DFT results

| Crystal | System | Method | Q<sub>Bader</sub> of Co (ground state) [e] | Bader charge of Co with the core hole (hole charge included) [e] | Local spin moment m<sub>s</sub>(Co) in the ground state [μ_B] | Co local magnetic moment (spin part, with core hole) [μ_B] |
|---|---|---|---|---|---|---|
| pristine Co(0001) | surface Co atom (bonded to 9 Co, and to C and O of the adsorbate; level with the adsorbate-free surface's top heavy atom) beside intact adsorbed CF3COOH, coverage 1.19 × 10¹⁴ cm⁻² | r2SCAN on r2SCAN+rVV10 geometries | 0.09 | -0.03 | 1.52 | 0.31 |